Calculated properties

r²SCAN+U+rVV10 gives PbMnCl5 (space group C2/c) a magnitude of the spin contribution to the manganese magnetic moment in the presence of SOC of 3.72 μ_B.

r²SCAN+U predicts that cobalt tantalate (CoTa2O6) (space group P321) has a magnitude of the spin contribution to the cobalt magnetic moment in the presence of SOC of 2.60 μ_B and a net spin moment μS from a spin-orbit calculation of 1.00 μB per formula unit.

DFT (r2SCAN) gives TlCoCrSe3 (space group P21/m) a magnitude of the spin contribution to the cobalt magnetic moment in the presence of SOC of 2.14 μ_B and a magnitude of the spin contribution to the chromium magnetic moment in the presence of SOC of 2.93 μ_B.

DFT (r2SCAN) predicts that Eu4Cd2TlPb (space group P4/mmm) has a magnitude of the spin contribution to the europium magnetic moment in the presence of SOC of 6.88 μ_B.

r²SCAN+U gives TlAgPuBr6 (space group P-31c) a magnitude of the spin contribution to the plutonium magnetic moment in the presence of SOC of 3.86 μ_B and a net spin moment μS from a spin-orbit calculation of 3.86 μB per formula unit.

r²SCAN+U predicts that Cs3UBr6 (space group P21/c) has a magnitude of the spin contribution to the uranium magnetic moment in the presence of SOC of 2.68 μ_B and a net spin moment μS from a spin-orbit calculation of 2.90 μB per formula unit.

DFT (r2SCAN) gives NH4YbP2O7 (space group P21/c) a magnitude of the spin contribution to the ytterbium magnetic moment in the presence of SOC of 0.87 μ_B and a net spin moment μS from a spin-orbit calculation of 0.92 μB per formula unit.

r²SCAN+rVV10 predicts that Fr2VTeSe2 (space group C2/m) has a magnitude of the spin contribution to the vanadium magnetic moment in the presence of SOC of 0.51 μ_B.

r²SCAN+U predicts that CePaV2O8 (space group C2) has a magnitude of the spin contribution to the cerium magnetic moment in the presence of SOC of 0.19 μ_B and a net spin moment μS from a spin-orbit calculation of 2.99 μB per formula unit.

DFT (r2SCAN) gives CoSnAs (space group Pmn21) a magnitude of the spin contribution to the cobalt magnetic moment in the presence of SOC of 0.67 μ_B.

DFT (r2SCAN) predicts that ZrMn2Pt9 (space group P4/mmm) has a magnitude of the spin contribution to the manganese magnetic moment in the presence of SOC of 4.09 μ_B and a net spin moment μS from a spin-orbit calculation of 9.34 μB per formula unit.

r²SCAN+U predicts that NaFe(TeO3)2 (space group Pbca) has a magnitude of the spin contribution to the iron magnetic moment in the presence of SOC of 3.96 μ_B.

DFT (r2SCAN) gives Ta2VFe3 (space group R-3m) a magnitude of the spin contribution to the iron magnetic moment in the presence of SOC of 2.28 μ_B.

DFT (r2SCAN) predicts that MnAu3Ga (space group Cmcm) has a magnitude of the spin contribution to the manganese magnetic moment in the presence of SOC of 4.17 μ_B.

DFT (r2SCAN) gives Sc2NpO6 (space group P42/mnm) a magnitude of the spin contribution to the neptunium magnetic moment in the presence of SOC of 0.95 μ_B.

DFT (r2SCAN) predicts that Hf2Co2In (space group P4/mbm) has a magnitude of the spin contribution to the cobalt magnetic moment in the presence of SOC of 1.34 μ_B.

DFT (r2SCAN) predicts that NaCoPu2O8 (space group Cmmm) has a magnitude of the spin contribution to the cobalt magnetic moment in the presence of SOC of 2.55 μ_B and a magnitude of the spin contribution to the plutonium magnetic moment in the presence of SOC of 1.46 μ_B.

r²SCAN+rVV10 predicts that FrCoAmSe3 (space group Cmcm) has a magnitude of the spin contribution to the cobalt magnetic moment in the presence of SOC of 2.32 μ_B, a magnitude of the spin contribution to the americium magnetic moment in the presence of SOC of 5.68 μ_B and a magnitude of the spin contribution to the selenium magnetic moment in the presence of SOC of 0.14 μ_B.

DFT (r2SCAN) gives Co2Rh3Ir4 (space group C2/m) a magnitude of the spin contribution to the cobalt magnetic moment in the presence of SOC of 2.22 μ_B, a magnitude of the spin contribution to the rhodium magnetic moment in the presence of SOC of 0.41 μ_B and a magnitude of the spin contribution to the iridium magnetic moment in the presence of SOC of 0.15 μ_B.

r²SCAN+rVV10 gives ZnNiMnTe3 (space group P21/m) a magnitude of the spin contribution to the nickel magnetic moment in the presence of SOC of 0.48 μ_B, a magnitude of the spin contribution to the manganese magnetic moment in the presence of SOC of 4.05 μ_B and a net spin moment μS from a spin-orbit calculation of 3.46 μB per formula unit.

r²SCAN+U gives AgCd2PuO6 (space group R3) a magnitude of the spin contribution to the plutonium magnetic moment in the presence of SOC of 1.32 μ_B.

r²SCAN+U predicts that KCdPuBr6 (space group P-31c) has a magnitude of the spin contribution to the plutonium magnetic moment in the presence of SOC of 4.65 μ_B and a net spin moment μS from a spin-orbit calculation of 4.86 μB per formula unit.

DFT (r2SCAN) predicts that Ba2Rh3IrSb4 (space group P-4m2) has a magnitude of the spin contribution to the rhodium magnetic moment in the presence of SOC of 0.00 μ_B and a magnitude of the spin contribution to the iridium magnetic moment in the presence of SOC of 0.00 μ_B.

DFT (r2SCAN) predicts that AgHg2F6 (space group P42/mnm) has a magnitude of the spin contribution to the silver magnetic moment in the presence of SOC of 0.53 μ_B.